At the r2SCAN+rVV10 level, Fm-3m Al(110) on P42/mnm MgTa2O6(101) (remark: this method failed a lab check: work of separation) shows a work of separation of 0.92 J/m².
At the r2SCAN+rVV10 level, TiAl(101) on B-ended Ta2B(001) (CuAl2 structure) shows a work of separation of 4.44 J/m², a work of adhesion (at most twice the metal's surface energy) of 4.09 J/m², a contact angle of 0 degrees and a spacing of 1.54 Å.
According to r2SCAN+rVV10, F-43m BeSe(110) on I41/a SrWO4(001) has a work of separation of 0.56 J/m², a shortest distance across of 1.58 Å and an interface dipole of 1.66 eV.
According to r2SCAN+rVV10, the orthorhombic CaH2 (001)/tetragonal Bi2O2Te (112) interface has a work of separation of 1.11 J/m², a shortest distance across of 2.13 Å and an interface dipole of -1.07 eV.
At the r2SCAN+rVV10 level, bilayer SnSe2 (remark: this method failed a lab check: work of separation) shows a work of separation of 0.262 J/m².
At the r2SCAN+rVV10 level, the rock-salt TbTe (100)/L12 HfIr3 (100) interface shows a work of separation of 3.24 J/m², a shortest distance across of 2.65 Å and a contact potential of -1.87 eV.
According to r2SCAN+rVV10, the fluorite-type NiSi2 (111)/trirutile MgSb2O6 (001) interface (remark: this method failed a lab check: work of separation) has a work of separation of 3.33 J/m².
According to r2SCAN+rVV10, the rutile RuO2 (100)/orthorhombic Ag2SeO4 (111) interface (remark: this method failed a lab check: work of separation) has a work of separation of 0.59 J/m².